## sapphire (aluminum oxide), complex of gallium at the aluminum position and gallium at the aluminum position, charge -1, spin 1/2, about C1 symmetry, nucleus: O with 3 Al at 1.81 to 1.92 Å and 1 Ga at 1.98 Å, 1.98 Å from the atom with the most spin
DFT-HSE06 results
remark: this charge is never the stable one
smallest-magnitude principal value of the ¹⁷O hyperfine tensor: -145 MHz
¹⁷O HFC principal value A_ii (second largest in magnitude): -145 MHz
¹⁷O principal hyperfine coupling constant (largest in magnitude): -190 MHz
core-polarization contribution to the ¹⁷O isotropic hyperfine coupling constant: 9.76 MHz

## rock-salt magnesia, rhodium at the magnesium position, charge +2, spin 1/2, about D4h symmetry, nucleus: O with 1 Rh at 1.99 Å and 5 Mg at 2.15 to 2.29 Å, 1.99 Å from the atom with the most spin, mean of 4 alike
DFT-HSE06 results
smallest-magnitude principal value of the ¹⁷O hyperfine tensor: 6.27 MHz
¹⁷O HFC principal value A_ii (second largest in magnitude): 7.96 MHz
¹⁷O principal hyperfine coupling constant (largest in magnitude): -30.0 MHz
core-polarization contribution to the ¹⁷O isotropic hyperfine coupling constant: 8.78 MHz

## monoclinic zirconium dioxide (space group P2_1/c), calcium at the zirconium position, charge -1, spin 1/2, about C1 symmetry, nucleus: O with 2 Zr at 2.12 to 2.22 Å and 1 Ca at 2.28 Å, with the most spin
DFT-HSE06 results
remark: this charge is never the stable one
smallest-magnitude principal value of the ¹⁷O hyperfine tensor: 84.2 MHz
¹⁷O HFC principal value A_ii (second largest in magnitude): 85.3 MHz
¹⁷O principal hyperfine coupling constant (largest in magnitude): -291 MHz
core-polarization contribution to the ¹⁷O isotropic hyperfine coupling constant: 106 MHz

## A-type lanthana, copper at the lanthanum position, charge +2, spin 1, about C1 symmetry, nucleus: O with 3 La at 2.28 to 2.36 Å, 3.23 Å from the atom with the most spin
DFT-HSE06 results
remark: a lower, rearranged state exists
smallest-magnitude principal value of the ¹⁷O hyperfine tensor: 0.76 MHz
¹⁷O HFC principal value A_ii (second largest in magnitude): -0.83 MHz
¹⁷O principal hyperfine coupling constant (largest in magnitude): -10.7 MHz
core-polarization contribution to the ¹⁷O isotropic hyperfine coupling constant: 3.71 MHz